DFT results

With r²SCAN-D4/SMD//B3LYP-D4, we obtain for Si–Ge bond cleavage in Si(GeH<sub>3</sub>)(OH)<sub>2</sub>-GeH<sub>3</sub> (a cluster model of SiGe) by HCl in aqueous solution (3 further explicit waters, etchant at 1 mol/L, its parts already together, direct path with no adduct) (remark: this method missed its lab check; ωB97M-V's barriers for Ge and SiGe are far above those from measured etch rates) a Δ‡G at 25 °C (greatest increase from the reactants or any preceding local minimum) of 96.8 kJ mol⁻¹ and a decadic logarithm of the Eyring–Polanyi rate per bond in s⁻¹ at 25 °C with the pre-formed etchant complex at 1 mol dm⁻³ of -4.2. Calculations on an O atom (in ClMoO2; bonded to Mo; accepting an H bond from O; one of 2 alike) of the adsorbed product of the step O-H* + MoO2Cl2 → O-MoO2Cl* + HCl on hydroxylated (111) surface of MgO with a bridging OH coverage of 13.1 nm⁻² (coverage 1.09 per nm²) with r²SCAN ΔSCF on r²SCAN+rVV10 geometries (remark: its lab check passed, but had no case like this; the product may have lower forms) yield an O 1s CLS in the initial-state approximation, relative to the substrate peak of 2.05 eV. Calculations on the Σ5 (210)[001] symmetric tilt coincidence-site-lattice boundary in CsCl-type RuAl with S occupying the Al site (one solute atom per 1.19 nm²) with DFT (PBEsol) (remark: not checked against measurements) yield a change in Griffith work of interfacial separation per solute atom (Rice-Wang, negative if embrittling), solute kept at the site where cleavage finds it of -0.64 eV. Calculations on orthorhombic lanthanum nickel carbide (LaNiC<sub>2</sub>) (space group Amm2, #38) (r2SCAN structure, axes a < b < c) with r²SCAN + Boltzmann transport with a constant mean free path (remark: this method missed its lab check; so anisotropic that a polycrystal's value can lie far from the mean) yield an apparent charge-carrier density from the modulus of the mean Hall constant at 295 K of 11.6 ×10²² cm⁻³ and a Hall-effect mobility at 295 K per nm of carrier mean free path of 0.323 cm²/(V s).